1. amorphous Ga-Zn oxide (Ga:Zn = 1:1), Zn atom (bonded to 4 O; 3.24 Å from the defect) at interstitial H (charge -1; as a hydroxyl; nearest metals Zn at 2.4 Å, Zn at 2.4 Å, Zn at 2.5 Å, Zn at 2.6 Å and Ga at 2.7 Å): HSE06 on r2SCAN geometries (remark: such values missed their lab check; a learned potential made the glass; metals trap two of the electrons; includes a lasting rearrangement of the glass) ⁶⁷Zn quadrupolar coupling constant C_Q -15.8 MHz
2. amorphous In-Zn-O with In:Zn = 1:2, Zn atom (bonded to 3 O; to 4 O without the defect; 2.50 Å from the defect) at an O vacancy with one H 4.2 Å away (charge -1; as H on metal; the missing O was bonded to 2 In and 2 Zn; the metals nearest to the vacant site are In at 1.6 Å, Zn at 2.0 Å, Zn at 2.5 Å, In at 3.1 Å and Zn at 3.3 Å): HSE06 on r2SCAN geometries (remark: such values missed their lab check; a learned potential made the glass; it may ionize in a larger cell; metals trap two of the electrons, and in HSE06 such forms are almost never as stable as charge +1) ⁶⁷Zn quadrupolar coupling constant C_Q 40.8 MHz
3. In-Ga-Zn oxide (amorphous, 2:1:1 metal atomic ratio), Zn atom (bonded to 6 O; 3.61 Å from the defect) at an O vacancy (charge 0; the missing O was bonded to 1 In and 2 Ga; nearest metals Ga at 1.1 Å, Ga at 1.7 Å, In at 2.6 Å, In at 3.0 Å and Zn at 3.3 Å): HSE06 on r2SCAN geometries (remark: such values missed their lab check; a learned potential made the glass) ⁶⁷Zn quadrupolar coupling constant C_Q 11.4 MHz
4. amorphous In-Ga-Zn oxide (In:Ga:Zn = 2:1:3), Zn atom (bonded to 5 O at 2.00 to 2.17 Å), defect-free, quenched sample 6: r2SCAN meta-GGA (remark: such values missed their lab check; a learned potential made the glass) ⁶⁷Zn quadrupolar coupling constant C_Q 11.4 MHz, η$_Q$ 0.35